First-principles data

Formula	Symmetry	Theory	Result
iridium nickel antimonide IrNi2Sb6	P-31m	MACE-MPA-0 (machine-learned potential)	C44 66.05 GPa; ν_VRH 0.289; longitudinal wave velocity of the polycrystalline aggregate 4.371 km/s; transverse elastic wave velocity in the polycrystal 2.381 km/s; Debye temperature from elastic constants 280.8 K
lanthanum tantalum germanide LaTaGe	P4/nmm	MACE-MPA-0 (machine-learned potential)	C44 33.63 GPa; ν_VRH 0.315
sodium neptunium oxide Na4NpO5	I4/m	GGA-PBEsol	C44 43.34 GPa; max. atomic spin moment ms 0.921 μB; ν_VRH 0.223; longitudinal wave velocity of the polycrystalline aggregate 4.285 km/s; transverse elastic wave velocity in the polycrystal 2.559 km/s; Debye temperature from elastic constants 358.6 K
rubidium lithium telluride RbLiTe	P4/nmm	PET-OMat-S (machine-learned potential)	C44 8.48 GPa; ν_VRH 0.251; longitudinal wave velocity of the polycrystalline aggregate 2.928 km/s; transverse elastic wave velocity in the polycrystal 1.688 km/s; Debye temperature from elastic constants 174.1 K
PtPd5 intermetallic	P-6m2	PET-OMAD-S (machine-learned potential)	C44 28.61 GPa; ν_VRH 0.411; longitudinal wave velocity of the polycrystalline aggregate 4.370 km/s; transverse elastic wave velocity in the polycrystal 1.699 km/s; Debye temperature from elastic constants 234.3 K
VCoSi	R-3m	SevenNet-0 (machine-learned potential)	C44 75.32 GPa; ν_VRH 0.401; longitudinal wave velocity of the polycrystalline aggregate 6.704 km/s; transverse elastic wave velocity in the polycrystal 2.726 km/s; Debye temperature from elastic constants 383.9 K
tantalum niobium vanadium carbide Ta4Nb2VC7	R3m	PET-MAD-S 1.6 (machine-learned potential)	C44 197.6 GPa; ν_VRH 0.251
lithium neptunium oxide Li4NpO5	I4/m	GGA-PBEsol	C44 64.17 GPa; max. atomic spin moment ms 0.907 μB; ν_VRH 0.233; longitudinal wave velocity of the polycrystalline aggregate 5.293 km/s; transverse elastic wave velocity in the polycrystal 3.123 km/s; Debye temperature from elastic constants 482.9 K
CoAg3Al3	R3m	EAM (force field)	C44 31.31 GPa; ν_VRH 0.351; longitudinal wave velocity of the polycrystalline aggregate 4.803 km/s; transverse elastic wave velocity in the polycrystal 2.303 km/s; Debye temperature from elastic constants 306.2 K
Cr8Rh intermetallic	I4/mmm	PET-OMat-S (machine-learned potential)	C44 74.97 GPa; ν_VRH 0.320; longitudinal wave velocity of the polycrystalline aggregate 6.350 km/s; transverse elastic wave velocity in the polycrystal 3.268 km/s; Debye temperature from elastic constants 476.5 K
CaMg8Rh4 intermetallic	I4/mmm	HSE	C44 21.70 GPa; ν_VRH 0.309
Rh3Pt intermetallic	I4/mmm	PET-OMat-S (machine-learned potential)	C44 153.3 GPa; ν_VRH 0.276; longitudinal wave velocity of the polycrystalline aggregate 5.360 km/s; transverse elastic wave velocity in the polycrystal 2.980 km/s; Debye temperature from elastic constants 406.0 K
VMo3	Fm-3m	GGA-PBEsol	C44 91.40 GPa; ν_VRH 0.312; longitudinal wave velocity of the polycrystalline aggregate 6.580 km/s; transverse elastic wave velocity in the polycrystal 3.442 km/s; Debye temperature from elastic constants 468.0 K
KSrBi	P63/mmc	MACE-MPA-0 (machine-learned potential)	C44 15.60 GPa; ν_VRH 0.256; longitudinal wave velocity of the polycrystalline aggregate 2.730 km/s; transverse elastic wave velocity in the polycrystal 1.564 km/s; Debye temperature from elastic constants 154.7 K
cadmium bismuth antimonide CdBiSb	P3m1	PET-OMat-S (machine-learned potential)	C44 11.90 GPa; ν_VRH 0.374; longitudinal wave velocity of the polycrystalline aggregate 2.215 km/s; transverse elastic wave velocity in the polycrystal 0.995 km/s; Debye temperature from elastic constants 106.0 K
BaCoGa6 intermetallic	P4/mmm	PET-OMat-S (machine-learned potential)	C44 30.23 GPa; ν_VRH 0.278